Calculated properties

Crystal & System & Functional & Remark & Result \\
\hline
InGaZnO₄ (amorphous) & O atom (bonded to 2 In and 1 Zn; 2.77 Å from the defect) at interstitial H (charge -1; as H on metal; nearest metals Zn at 1.7 Å, Zn at 1.7 Å, In at 2.6 Å, Ga at 3.3 Å and Zn at 3.3 Å) & LAK on r2SCAN geometries & such values missed their lab check; a learned potential made the glass; usually not the lowest form at this charge & quadrupole coupling C_Q of ¹⁷O 4.62 MHz \\
CoCp2 adsorbed on α-cristobalite SiO2(101) with 2.4 OSiMe3 and 2.4 OH per nm² & not dissociated, surface concentration 0.61E14 cm-2 & r2SCAN+rVV10 & not checked against measurements; distant slab atoms move, so it may depend on the cell's size; one of several forms of this termination & adsorption energy (negative if bound) -0.45 eV \\
non-crystalline silicon oxycarbide containing 9 atom % C but no H (simulation cell Si₄₂C₁₀O₆₄) & reaction Si-C + H2O → Si-OH + H-C of one molecule with one Si-C bond, local geometry of one 2.05 Å bond selected for an energetically low transition state: target Si linked to 2 O and 2 C, outgoing C to 4 Si with back bonds at 100°, 101° and 113° to the reacting bond & transition-state theory on r2SCAN+rVV10 & not checked against measurements; the glass is a bond-switching model; no tunnelling or back reaction & log10 of the prefactor in s⁻¹ (including the zero-point term, 900 °C) 10.5 \\
gas-phase dissociation Ir(MeCp)(CO)⁺ → Ir(MeCp)⁺ + CO & - & ωB97M-V//ωB97X-D3(BJ) & not checked against measurements & dissociation energy at 0 K 2.31 eV \\
second transition state (TS2) in the mechanism by which H₃PO₄ cleaves the Si–N bond of Si(OH)₃-NHCH₃ (a cluster representing SiCN) in water & 3 further explicit waters, etchant at 1 mol/L, associative path; at this point: Si-N breaks and H transfer & ωB97M-V/SMD//B3LYP-D4 & - & Si-N Wiberg bond order (bond to the leaving group) 0.10; intrinsic atomic orbital charge on the central Si 1.93 e; intrinsic atomic orbital charge on the leaving N -0.69 e \\
c-Si & Nb at an interstitial site (Nbᵢ), charge +1, spin 1, about C3v symmetry, nucleus: Si with 4 Si at 2.35 to 2.36 Å, 5.95 Å from the atom with the most spin, mean of 6 alike & PBEsol on HSE06 geometries & sensitive to the k-mesh; the isotropic part lacks core polarization & isotropic ²⁹Si hyperfine coupling a -3.98 MHz; axial ²⁹Si hyperfine coupling b (A∥ = a + 2b) -0.69 MHz \\
clean (1̄11)-oriented monoclinic HfO₂ surface & surface Hf atom (bonded to 6 O, and to Xe of the adsorbate; 1.2 Å below the adsorbate-free surface's top heavy atom) beside reacted XeF2 (split into Xe (on Hf) and 2 × F (on Hf)), areal coverage of 0.76 per square nanometer & r2SCAN on r2SCAN+rVV10 geometries & other products may be lower & Bader charge of Hf (ground state) 2.59 e; Bader charge of Hf (with the core hole, counting its charge) 2.71 e \\
a-InGaZnO (In:Ga:Zn = 1:1:2) & O atom (bonded to 2 In, 1 Ga and 1 Zn at 1.99 to 2.25 Å), undefected host, quenched structure no. 3 & r2SCAN with semicore states & such values missed their lab check; a learned potential made the glass; the sign means little, as η is near 1 & quadrupole coupling C_Q of ¹⁷O 2.56 MHz \\